Simulation summary

- Zn4SiS6 [Cc]: DFT-PBE (remark: doubtful: the cell isn't fully relaxed) calculated band gap 1.64 eV